At the r²SCAN+rVV10 level, an m-HfO2 (100) slab in vacuum (P21/c, 3 cation layers) (clean surface) (remark: not checked against measurements; it may have no barrier to the lower form; only metastable) shows a spacing between cation layers 1 and 2 (counted from the face with the higher vacuum level) of 2.221 Å and a spacing between cation layers 2 and 3 (counted from the face with the higher vacuum level) of 2.681 Å. According to r²SCAN+rVV10, a freestanding Hf0.5Zr0.5O2 membrane with (100) faces and 6 cation layers, derived from the antipolar orthorhombic Pbca polymorph (Miller indices referred to a 10.0 × 5.2 × 5.1 Å cell, alternating Hf and Zr planes, 2 O each replaced by 2 F per surface per 27 Å² cell) (remark: not checked against measurements) has a spacing between cation layers 1 and 2 (counted from the surface, mean of both faces) of 2.547 Å, a spacing between cation layers 2 and 3 (counted from the surface, mean of both faces) of 2.672 Å and a spacing between cation layers 3 and 4 (counted from the surface, mean of both faces) of 2.351 Å. At the r²SCAN+rVV10 level, a freestanding (011)-oriented ZrO2 thin film 8 cation layers thick, cut from the ferroelectric orthorhombic Pca2_1 phase (polar axis c, with 1 × (O added as a peroxide) on each face per 38 Å² cell, faces named by its polarization as cut) (remark: not checked against measurements; the film left that phase as it relaxed, and what it became depends on the search) shows a spacing between cation layers 1 and 2 (counted from the polarization's positive face) of 1.157 Å, a spacing between cation layers 2 and 3 (counted from the polarization's positive face) of 2.502 Å, a spacing between cation layers 3 and 4 (counted from the polarization's positive face) of 1.285 Å, a spacing between cation layers 4 and 5 (counted from the polarization's positive face) of 2.403 Å, a spacing between cation layers 5 and 6 (counted from the polarization's positive face) of 1.284 Å and a spacing between cation layers 6 and 7 (counted from the polarization's positive face) of 2.502 Å.